DFT-PBEsol run on CrAl3 (I4/mmm), under uniaxial strain of +1% in the [001] direction (remark: not the ground state) finished: energy difference ΔE with respect to the unstrained lattice = 0.775 meV atom⁻¹, uniaxial tensile stress (negative in compression) = 1.872 GPa
DFT-r2SCAN run on Ti2ZnGa3 (Cmmm) finished: unit-cell edge length a = 3.793 angstrom, lattice constant b = 12.10 angstrom, lattice constant c = 3.968 angstrom, D_calc = 6.755 g/cm³, ⟨dNN⟩ = 2.689 angstrom, minimum first-shell distance around Ti = 2.692 angstrom
DFT-PBEsol run on LiCd2GaTe4 (I-42m) finished: volume per atom = 31.8 Å³ per atom
DFT-HSE06 run on ordered Cd0.75Hg0.25S (Amm2), +1.5% equibiaxial strain in (010), other strain components zero finished: calculated lowest direct bandgap = 1.674 eV, median optical transition energy = 6.445 eV, energy difference ΔE with respect to the unstrained lattice = 4.273 meV atom⁻¹, mean in-plane stress σ∥ (positive = tensile) = 1.871 GPa